DFT results

Ge1 Ni1 Ru1 Si1 Sr1 in P-4m2, no. 115, 2 + 2 superlattice | SevenNet-0 (machine-learned potential) | shear modulus (Hill average) 31.39 GPa | Young's modulus (Hill average) 81.77 GPa | Poisson's ratio (Hill average) 0.302 | longitudinal speed of sound in a polycrystal 4.206 km/s | transverse speed of sound in a polycrystal 2.238 km/s | elastic Debye temperature 281.8 K
Ba1 Mg1 Pb1 in Pnma, no. 62 | PET-OMAD-S (machine-learned potential) | shear modulus (Hill average) 20.25 GPa | Young's modulus (Hill average) 48.88 GPa | highest zone-centre vibration of the computed cell 197.4 cm⁻¹ | Poisson's ratio (Hill average) 0.207 | longitudinal speed of sound in a polycrystal 2.949 km/s | transverse speed of sound in a polycrystal 1.792 km/s
USTe in P4/nmm | SevenNet-l3i5 (machine-learned potential) | shear modulus (Hill average) 21.46 GPa | Young's modulus (Hill average) 58.58 GPa | elastic constant C11 89.90 GPa | elastic constant C12 67.97 GPa | elastic constant C13 57.30 GPa | elastic constant C33 105.8 GPa
ordered ScIr₂Sn₀.₅Ge₀.₅ in P4/nmm, no. 129, 2 + 2 superlattice | GGA-PBEsol | shear modulus (Hill average) 90.23 GPa | Young's modulus (Hill average) 236.8 GPa | Poisson's ratio (Hill average) 0.312 | longitudinal speed of sound in a polycrystal 4.860 km/s | transverse speed of sound in a polycrystal 2.540 km/s | elastic Debye temperature 338.7 K
Pb3 Sn1 Te4 in C2/m, no. 12 | SevenNet-0 (machine-learned potential) | shear modulus (Hill average) 21.78 GPa | Young's modulus (Hill average) 55.13 GPa | highest zone-centre vibration of the computed cell 111.0 cm⁻¹ | Poisson's ratio (Hill average) 0.266 | longitudinal speed of sound in a polycrystal 3.024 km/s | transverse speed of sound in a polycrystal 1.708 km/s
BeCu2SiSe2S2 in Pm, 2 + 2 superlattice | PET-MAD-S 1.6 (machine-learned potential) | shear modulus (Hill average) 36.48 GPa | Young's modulus (Hill average) 94.22 GPa | Poisson's ratio (Hill average) 0.291 | longitudinal speed of sound in a polycrystal 5.296 km/s | transverse speed of sound in a polycrystal 2.874 km/s | elastic Debye temperature 363.2 K
Co1 Pt1 Ru1 V1 in Pmmm, no. 47 | MACE-MPA-0 (machine-learned potential) | shear modulus (Hill average) 143.8 GPa | Young's modulus (Hill average) 362.3 GPa | highest zone-centre vibration of the computed cell 205.2 cm⁻¹ | Poisson's ratio (Hill average) 0.260 | longitudinal speed of sound in a polycrystal 5.906 km/s | transverse speed of sound in a polycrystal 3.366 km/s
SrLiP in P-6m2 | HSE12 | shear modulus (Hill average) 32.83 GPa | Young's modulus (Hill average) 79.65 GPa | elastic constant C11 108.0 GPa | elastic constant C12 27.16 GPa | elastic constant C13 10.15 GPa | elastic constant C33 106.6 GPa
As1 Cu3 Se4 in P-43m, no. 215 | MACE-MPA-0 (machine-learned potential) | shear modulus (Hill average) 12.59 GPa | Young's modulus (Hill average) 34.99 GPa | elastic constant C11 65.98 GPa | elastic constant C12 46.24 GPa | elastic constant C44 14.82 GPa | highest zone-centre vibration of the computed cell 191.9 cm⁻¹ [measured: As1 Cu3 Se4 (I-42m): shear modulus 25.2 GPa (298 K, ultrasound), Young's modulus 70 GPa (298 K)]
CsKNbVN4 in F-43m, 1 + 1 superlattice | SevenNet-0 (machine-learned potential) | shear modulus (Hill average) 23.19 GPa | Young's modulus (Hill average) 64.94 GPa | elastic constant C11 124.6 GPa | elastic constant C12 100.7 GPa | elastic constant C44 36.06 GPa | highest zone-centre vibration of the computed cell 961.4 cm⁻¹
MgNbFeCo in P4/mmm, 2 + 2 superlattice | MACE-MPA-0 (machine-learned potential) | shear modulus (Hill average) 76.92 GPa | Young's modulus (Hill average) 198.9 GPa | Poisson's ratio (Hill average) 0.293 | longitudinal speed of sound in a polycrystal 6.175 km/s | transverse speed of sound in a polycrystal 3.340 km/s | elastic Debye temperature 460.8 K
RbCsKCu3P2 in R-3m, 2 + 2 superlattice | PET-OMat-S+D3(BJ) (machine-learned potential) | shear modulus (Hill average) 9.01 GPa | Young's modulus (Hill average) 24.30 GPa | elastic constant C11 39.82 GPa | elastic constant C12 13.95 GPa | elastic constant C13 21.77 GPa | elastic constant C33 53.17 GPa
LiAgP2 in Cc | MACE-MPA-0 (machine-learned potential) (remark: doubtful) | shear modulus (Hill average) 16.72 GPa | Young's modulus (Hill average) 44.85 GPa | highest zone-centre vibration of the computed cell 354.4 cm⁻¹ | Poisson's ratio (Hill average) 0.341 | longitudinal speed of sound in a polycrystal 4.117 km/s | transverse speed of sound in a polycrystal 2.022 km/s
Cu2InGaO4 in R-3m, 1 + 1 superlattice | SevenNet-0 (machine-learned potential) | shear modulus (Hill average) 31.22 GPa | Young's modulus (Hill average) 87.11 GPa | elastic constant C11 165.4 GPa | elastic constant C12 94.35 GPa | elastic constant C13 107.7 GPa | elastic constant C33 380.6 GPa
Al4 Co6 Fe1 Ni1 in Pmmm, no. 47, 1 + 1 superlattice | PET-OMat-S (machine-learned potential) | shear modulus (Hill average) 91.21 GPa | Young's modulus (Hill average) 233.6 GPa | Poisson's ratio (Hill average) 0.280 | longitudinal speed of sound in a polycrystal 6.564 km/s | transverse speed of sound in a polycrystal 3.626 km/s | elastic Debye temperature 533.1 K
Cu3FeS4 in P-43m | GGA-PBEsol | shear modulus (Hill average) 22.51 GPa | Young's modulus (Hill average) 57.91 GPa | elastic constant C11 85.60 GPa | elastic constant C12 24.88 GPa | elastic constant C44 18.40 GPa | highest zone-centre vibration of the computed cell 350.4 cm⁻¹
Al1 Au1 Ga2 La1 in Imm2, no. 44 | MACE-MPA-0 (machine-learned potential) | shear modulus (Hill average) 39.34 GPa | Young's modulus (Hill average) 101.1 GPa | highest zone-centre vibration of the computed cell 267.5 cm⁻¹ | Poisson's ratio (Hill average) 0.285 | longitudinal speed of sound in a polycrystal 4.057 km/s | transverse speed of sound in a polycrystal 2.225 km/s
As1 Mg1 P1 Si1 in I2₁2₁2₁, no. 24, 1 + 1 superlattice | PET-MAD-S 1.6 (machine-learned potential) | shear modulus (Hill average) 33.95 GPa | Young's modulus (Hill average) 86.97 GPa | highest zone-centre vibration of the computed cell 450.6 cm⁻¹ | Poisson's ratio (Hill average) 0.281 | longitudinal speed of sound in a polycrystal 6.130 km/s | transverse speed of sound in a polycrystal 3.384 km/s
Fe4 Ta1 Zn1 in F-43m, no. 216 | MACE-MPA-0 (machine-learned potential) | shear modulus (Hill average) 81.90 GPa | Young's modulus (Hill average) 214.1 GPa | elastic constant C11 277.3 GPa | elastic constant C12 138.5 GPa | elastic constant C44 91.46 GPa | Poisson's ratio (Hill average) 0.307
ordered HfZr₀.₅Ti₀.₅CSi in P1, no. 1, 2 + 2 superlattice | SevenNet-l3i5 (machine-learned potential) | shear modulus (Hill average) 84.42 GPa | Young's modulus (Hill average) 213.9 GPa | Poisson's ratio (Hill average) 0.267 | longitudinal speed of sound in a polycrystal 5.718 km/s | transverse speed of sound in a polycrystal 3.225 km/s | elastic Debye temperature 435.7 K
ordered Mo₀.₅W₀.₅N₂ in P-6m2, no. 187, 1 + 1 superlattice | PET-OMAD-S (machine-learned potential) | shear modulus (Hill average) 197.3 GPa | Young's modulus (Hill average) 496.3 GPa | elastic constant C11 517.7 GPa | elastic constant C12 192.4 GPa | elastic constant C13 218.1 GPa | elastic constant C33 868.2 GPa
YGaGe in P2/m, 1 + 1 superlattice | PET-OMAD-S (machine-learned potential) | shear modulus (Hill average) 39.30 GPa | Young's modulus (Hill average) 99.55 GPa | Poisson's ratio (Hill average) 0.266 | longitudinal speed of sound in a polycrystal 4.515 km/s | transverse speed of sound in a polycrystal 2.548 km/s | elastic Debye temperature 305.1 K
ordered PbSe₀.₅S₀.₅ in P-3m1, no. 164, 3 + 3 superlattice | SevenNet-0 (machine-learned potential) | shear modulus (Hill average) 20.77 GPa | Young's modulus (Hill average) 54.06 GPa | Poisson's ratio (Hill average) 0.301 | longitudinal speed of sound in a polycrystal 3.093 km/s | transverse speed of sound in a polycrystal 1.650 km/s | elastic Debye temperature 179.5 K
C1 Mo1 N1 Nb1 in P-6m2, no. 187, 4 + 4 superlattice | PET-OMat-S (machine-learned potential) | shear modulus (Hill average) 196.1 GPa | Young's modulus (Hill average) 488.0 GPa | Poisson's ratio (Hill average) 0.244 | longitudinal speed of sound in a polycrystal 8.397 km/s | transverse speed of sound in a polycrystal 4.883 km/s | elastic Debye temperature 728.6 K
ordered Mo₀.₅W₀.₅ in P4/nmm, no. 129, 4 + 4 superlattice | r²SCAN (remark: doubtful: differences from other cells or methods may come from unequal k-meshes, smearings or other settings) | shear modulus (Hill average) 135.1 GPa | Young's modulus (Hill average) 351.8 GPa
Fe3 Ni1 Pt4 in I4/mmm, no. 139 | EAM (force field) | shear modulus (Hill average) 55.05 GPa | Young's modulus (Hill average) 152.0 GPa | elastic constant C11 271.4 GPa | elastic constant C12 188.3 GPa | elastic constant C13 194.8 GPa | elastic constant C33 221.2 GPa
CrFeNi8 in P4/n, 2 + 2 superlattice | MEAM (force field) | shear modulus (Hill average) 76.18 GPa | Young's modulus (Hill average) 200.8 GPa | Poisson's ratio (Hill average) 0.318 | longitudinal speed of sound in a polycrystal 5.758 km/s | transverse speed of sound in a polycrystal 2.975 km/s | elastic Debye temperature 444.0 K
Fe3 Hf2 Ir1 Ti2 in P4mm, no. 99, 2 + 2 superlattice | PET-OMat-S (machine-learned potential) | shear modulus (Hill average) 66.89 GPa | Young's modulus (Hill average) 177.8 GPa | highest zone-centre vibration of the computed cell 312.1 cm⁻¹ | Poisson's ratio (Hill average) 0.330 | longitudinal speed of sound in a polycrystal 4.798 km/s | transverse speed of sound in a polycrystal 2.419 km/s
Sr3Ca3Zn2 in Pmmm, 1 + 1 superlattice | SevenNet-l3i5 (machine-learned potential) | shear modulus (Hill average) 10.86 GPa | Young's modulus (Hill average) 25.99 GPa | Poisson's ratio (Hill average) 0.197 | longitudinal speed of sound in a polycrystal 3.249 km/s | transverse speed of sound in a polycrystal 1.996 km/s | elastic Debye temperature 193.2 K
B4 W1 in Immm, no. 71 | PET-OMat-S (machine-learned potential) | shear modulus (Hill average) 197.3 GPa | Young's modulus (Hill average) 475.4 GPa | highest zone-centre vibration of the computed cell 847.0 cm⁻¹ | Poisson's ratio (Hill average) 0.205 | longitudinal speed of sound in a polycrystal 7.782 km/s | transverse speed of sound in a polycrystal 4.740 km/s
Cr3 Cu1 in Pm-3n, no. 223 | SevenNet-0 (machine-learned potential) | shear modulus (Hill average) 61.86 GPa | Young's modulus (Hill average) 170.4 GPa | elastic constant C11 341.6 GPa | elastic constant C12 176.5 GPa | elastic constant C44 50.92 GPa | highest zone-centre vibration of the computed cell 280.0 cm⁻¹
Ca1 Co1 Ge1 Ru1 Si1 in P4mm, no. 99, 1 + 1 superlattice | SevenNet-l3i5 (machine-learned potential) | shear modulus (Hill average) 38.58 GPa | Young's modulus (Hill average) 102.0 GPa | Poisson's ratio (Hill average) 0.322 | longitudinal speed of sound in a polycrystal 4.990 km/s | transverse speed of sound in a polycrystal 2.557 km/s | elastic Debye temperature 332.1 K